First-principles data

rutile stannic oxide in P42/mnm, no. 136, +2.4% biaxial strain parallel to (110), zero out-of-plane strain / rigid-ion Morse (force field) / minimum optical phonon frequency ω_min at the Γ point (imaginary modes negative): 163.6 cm-1
Pb3GeSe4 in P4/mmm, no. 123 / SevenNet-0 (machine-learned potential) / minimum optical phonon frequency ω_min at the Γ point (imaginary modes negative): -124.0 cm-1
WMoS2Se2 in P3m1, no. 156, ε_biax = -1.5% in the (0001) plane / PBE+D3(BJ) / minimum optical phonon frequency ω_min at the Γ point (imaginary modes negative): 31.72 cm-1 / average ε_∞: 13.04 / long-wavelength refractive index n_∞ averaged over polarisation directions: 3.611
AuGaTe2 in R-3m / PET-OMAD-S (machine-learned potential) / minimum optical phonon frequency ω_min at the Γ point (imaginary modes negative): 61.31 cm-1
copper(II) oxide (CuO), 2D sheet, using the SnO cell parameters / GGA-PBE / minimum optical phonon frequency ω_min at the Γ point (imaginary modes negative): 113.4 cm-1
HfSSe in C2/m, no. 12, P = 3 GPa / PBE+D3(BJ) / minimum optical phonon frequency ω_min at the Γ point (imaginary modes negative): 58.81 cm-1
3C-gallium(III) phosphide, ε_biax = +1% in the (110) plane / GFN1-xTB (tight binding) / minimum optical phonon frequency ω_min at the Γ point (imaginary modes negative): 288.6 cm-1
Na2TaNbO6 in R3, no. 146, ε_biax = -1.5% in the (0001) plane / SevenNet-0+D3(BJ) (machine-learned potential) / minimum optical phonon frequency ω_min at the Γ point (imaginary modes negative): 87.96 cm-1